According to TASK, interstitial C near the a-Al$_{2}$O$_{3}$/a-InGaZn$_{4}$O$_{7}$ interface (1.3 Å into the amorphous Al2O3 from interface 2, bonded to 2 O + 1 Zn at charge +2, bonded to 1 Al + 1 In + 2 O at charge 0) (remark: one site in one model; one charge is only metastable; includes a wider rearrangement of the stack; not converged with the cell's size; its depth differs with its charge; the same calculation in HSE06 missed its lab check) has a thermodynamic charge-state transition energy (+2/+1) measured from the valence band top of amorphous InGaZn$_{4}$O$_{7}$ of 2.54 eV.

According to TASK, N substituting for O near the a-HfO$_{2}$/a-InGaZn$_{4}$O$_{7}$ interface (site in the amorphous HfO$_{2}$ film, 0.7 Å off interface 2, CN = 3 (Hf)) (remark: one site in one model; the defect moves or rebonds away from this site; not converged with the cell's size; its depth differs with its charge; the same calculation in HSE06 missed its lab check) has a thermodynamic charge-state transition energy (+4/-1) measured from the valence band top of amorphous InGaZn$_{4}$O$_{7}$ of 1.37 eV.